| Formula | Functional | APB energy on the glide plane [mJ/m²] | Antiphase boundary energy γ$_{APB}$ in the cross-slip plane [mJ/m²] | Lattice parameter change on solute addition [%] |
|---|---|---|---|---|
| Ni$_3$Ge containing 6% vanadium in place of germanium | Our DFT code (PBE) | 457 | 411 | -0.160 |
| Al$_3$Li containing 3.2% beryllium in place of lithium | VASP (PBEsol), unrelaxed | 104 | 120 | -0.439 |
| Al$_3$Sc containing 3% lithium in place of scandium | VASP (PBEsol), unrelaxed | 655 | 536 | -0.117 |